formula  symmetry  case  method  result
rhombohedral ZnSiN2  R3m, No. 160  biaxially strained by +2.4% in the (0001) plane  PET-OMat-S+D3(BJ) (machine-learned potential)  minimum optical phonon frequency ω_min at the Γ point (imaginary modes negative) 156.9 1/cm
tetragonal SnZr2Sr3O9  P4/mmm, No. 123  -  GGA-PBE  minimum optical phonon frequency ω_min at the Γ point (imaginary modes negative) -40.54 1/cm
beta-Ge3N4  P63/m, No. 176  -  GGA-PBEsol  minimum optical phonon frequency ω_min at the Γ point (imaginary modes negative) 104.9 1/cm; one-third of the trace of the high-frequency dielectric tensor 5.182
monoclinic ordered Ge0.5Sn2.5N4  Pm, No. 6  -  SevenNet-0 (machine-learned potential)  minimum optical phonon frequency ω_min at the Γ point (imaginary modes negative) 55.25 1/cm
tetragonal FeSi2  -  -  rVV10  minimum optical phonon frequency ω_min at the Γ point (imaginary modes negative) 224.3 1/cm
MgHfO3  R32  -  MACE-MPA-0+D3(BJ) (machine-learned potential)  minimum optical phonon frequency ω_min at the Γ point (imaginary modes negative) 137.1 1/cm
lonsdaleite Si  -  biaxially strained by +1% in the (10-10) plane  GGA-PBEsol  minimum optical phonon frequency ω_min at the Γ point (imaginary modes negative) 98.33 1/cm
Co2VSi  Fm-3m  on the lattice of Co2FeSi  RPBE  minimum optical phonon frequency ω_min at the Γ point (imaginary modes negative) 238.6 1/cm
orthorhombic ordered Ge0.5Si0.5O2  Cmmm, No. 65  biaxially strained by -1% in the (001) plane  rigid-ion Morse (force field)  minimum optical phonon frequency ω_min at the Γ point (imaginary modes negative) 176.0 1/cm
rock-salt ScN  Fm-3m  +0.5% uniaxial strain along [001]  optB88-vdW  minimum optical phonon frequency ω_min at the Γ point (imaginary modes negative) 265.4 1/cm
orthorhombic In4PBiSb2  Pmm2, No. 25  -  PET-OMat-S (machine-learned potential)  minimum optical phonon frequency ω_min at the Γ point (imaginary modes negative) 26.25 1/cm
rhombohedral NiCo3GeSi3  R3, No. 146  -  MACE-MPA-0 (machine-learned potential)  minimum optical phonon frequency ω_min at the Γ point (imaginary modes negative) 151.5 1/cm
Co2PtNi2  R3m  -  EAM (force field)  minimum optical phonon frequency ω_min at the Γ point (imaginary modes negative) 57.46 1/cm
monoclinic Ni3PtFe4  C2/m, No. 12  -  SevenNet-0 (machine-learned potential)  minimum optical phonon frequency ω_min at the Γ point (imaginary modes negative) 79.66 1/cm
TaN  P63/mmc  -4.5% biaxial strain in the (0001) plane, other dimensions held  GGA-PBEsol  minimum optical phonon frequency ω_min at the Γ point (imaginary modes negative) 167.9 1/cm
tetragonal perovskite TiBaO3  -  ε_biax = +2% in the (001) plane, all other strains zero  GGA-PBE  minimum optical phonon frequency ω_min at the Γ point (imaginary modes negative) -229.8 1/cm
trigonal Al2NP  P3m1, No. 156  ε_biax = +1% in the (0001) plane, all other strains zero  SevenNet-l3i5 (machine-learned potential)  minimum optical phonon frequency ω_min at the Γ point (imaginary modes negative) 143.6 1/cm
cubic Ge3C5  P-43m, No. 215  -  r²SCAN  minimum optical phonon frequency ω_min at the Γ point (imaginary modes negative) 232.1 1/cm
trigonal ordered Ge0.75Sn0.25  P-3m1, No. 164  ε_biax = +1.6% in the (0001) plane, all other strains zero  GFN1-xTB (tight binding)  minimum optical phonon frequency ω_min at the Γ point (imaginary modes negative) 32.68 1/cm
rhombohedral BiNaS2  R-3m, No. 166  -  GGA-PBE  minimum optical phonon frequency ω_min at the Γ point (imaginary modes negative) 80.88 1/cm
hexagonal WS2  P63/mmc, No. 194  biaxially strained by -2.4% in the (0001) plane  PBE+D3(BJ)  minimum optical phonon frequency ω_min at the Γ point (imaginary modes negative) 31.41 1/cm
orthorhombic Sn2Cu3Ag3  Pmm2, No. 25  -  DFT-LDA  minimum optical phonon frequency ω_min at the Γ point (imaginary modes negative) 57.57 1/cm
trigonal TiS2  P-3m1, No. 164  biaxially strained by +1.5% in the (0001) plane  PBE+D3(BJ)  minimum optical phonon frequency ω_min at the Γ point (imaginary modes negative) 150.2 1/cm
orthorhombic TiHfSr2O6  Amm2, No. 38  -  MACE-MPA-0+D3(BJ) (machine-learned potential)  minimum optical phonon frequency ω_min at the Γ point (imaginary modes negative) 73.78 1/cm
ε-InSe  -  biaxially strained by -3% in the (0001) plane  PBE+D3(BJ)  minimum optical phonon frequency ω_min at the Γ point (imaginary modes negative) 18.75 1/cm
hexagonal VZrN2  P-6m2, No. 187  -  SevenNet-0 (machine-learned potential)  minimum optical phonon frequency ω_min at the Γ point (imaginary modes negative) 112.7 1/cm
delafossite AgInO2  R-3m  -1.2% biaxial strain in the (10-10) plane  GGA-PBEsol  minimum optical phonon frequency ω_min at the Γ point (imaginary modes negative) 82.98 1/cm
monoclinic PbSi5N8  Pm, No. 6  -  PET-MAD-S 1.6 (machine-learned potential)  minimum optical phonon frequency ω_min at the Γ point (imaginary modes negative) 61.62 1/cm
chalcopyrite MgSiAs2  I-42d  -  GGA-PBEsol  minimum optical phonon frequency ω_min at the Γ point (imaginary modes negative) 71.04 1/cm
rhombohedral CoAgO2  R-3m, No. 166  +0.75% axial strain in the [0001] direction  CHGNet 0.3.0+D3(BJ) (machine-learned potential)  minimum optical phonon frequency ω_min at the Γ point (imaginary modes negative) 49.89 1/cm
Hf2ZrSSe5  P3m1  -1.6% biaxial strain in the (0001) plane  MACE-MPA-0+D3(BJ) (machine-learned potential)  minimum optical phonon frequency ω_min at the Γ point (imaginary modes negative) 18.70 1/cm
monoclinic GaAlY6N8  C2/m, No. 12  -  SevenNet-l3i5 (machine-learned potential)  minimum optical phonon frequency ω_min at the Γ point (imaginary modes negative) 49.42 1/cm